| Compound | Case | Theory | Remark | Average bond length d_avg of O coordinated to 2 metal atoms at the surface with lower E_vac [Å] | Mean Bader charge on O atoms coordinated by 2 cations on the lower-vacuum-level face [e] | Average bond length d_avg of O coordinated to 3 metal atoms at the surface with lower E_vac [Å] | Mean Bader charge on O atoms coordinated by 3 cations on the lower-vacuum-level face [e] |
|---|---|---|---|---|---|---|---|
| a free-standing (100) film of 8 cation layers cut from tetragonal (P42/nmc) HfO2 | indexed on a 3.6 × 3.6 × 5.2 Å cell, 1×2 cell, bare | r2SCAN+rVV10 | not checked against measurements; it may have no barrier to the lower form; only metastable | 2.04 | -1.26 | 2.15 | -1.31 |